First-principles data

[r2SCAN] PdPtRh2 (R3m, no. 160): density = 14.58 g/cm³, energy above competing phases = 51 meV/atom, cohesive energy = 5.14 eV/atom, states at Fermi level = 1.64 per eV per atom
[r2SCAN] B1 CeS: density = 5.84 g/cm³, energy above competing phases = -246 meV/atom, cohesive energy = 5.81 eV/atom, states at Fermi level = 0.85 per eV per atom [measured: density 5.94 g/cm³ (X-ray), cohesive energy 288.83 kcal/mol, or 6.2624 eV per atom]
[r2SCAN+rVV10] defect chalcopyrite Al2HgSe4 (I-4, no. 82): density = 5.30 g/cm³, energy above competing phases = -33 meV/atom, cohesive energy = 3.53 eV/atom [measured: Al2HgSe4 (spinel, Fd-3m): density 6.06 g/cm³ (metastable high-pressure phase, X-ray density)]
[r2SCAN] CaInLuO4 (Imma, no. 74): density = 6.38 g/cm³, energy above competing phases = 46 meV/atom, cohesive energy = 5.81 eV/atom
[r2SCAN+rVV10] 1T-GeS2 (P-3m1): density = 3.82 g/cm³, energy above competing phases = 114 meV/atom, cohesive energy = 3.69 eV/atom [measured: GeS2 (orthorhombic, Fdd2): density 2.942 g/cm³ (287 K); GeS2 (phase not stated): cohesive energy 3.63 eV per atom (heats of formation)]
[r2SCAN] LaTa5W3Zr (P4/nmm, no. 129): density = 14.36 g/cm³, energy above competing phases = 54 meV/atom, cohesive energy = 7.35 eV/atom, states at Fermi level = 0.94 per eV per atom
[PBE] Cu3Au-type InLa3: density = 6.75 g/cm³, energy above competing phases = -25 meV/atom, cohesive energy = 4.06 eV/atom, states at Fermi level = 1.71 per eV per atom
[r2SCAN] Ba2Sc3Rh9 (P4/mmm): density = 7.97 g/cm³, energy above competing phases = 292 meV/atom, cohesive energy = 4.95 eV/atom, states at Fermi level = 0.83 per eV per atom
[r2SCAN+rVV10] LuSbTe (P4/nmm, no. 129): density = 8.79 g/cm³, energy above competing phases = 6 meV/atom, cohesive energy = 4.43 eV/atom, states at Fermi level = 0.16 per eV per atom
[r2SCAN] RbBF4 (P-43m): density = 2.98 g/cm³, energy above competing phases = 18 meV/atom
[r2SCAN+rVV10] C2La2Te (C2/m, no. 12): density = 6.09 g/cm³, energy above competing phases = -74 meV/atom, cohesive energy = 6.29 eV/atom, states at Fermi level = 0.38 per eV per atom
[r2SCAN] O4PTl3 (P6_3, no. 173): density = 7.34 g/cm³, energy above competing phases = -190 meV/atom, cohesive energy = 4.31 eV/atom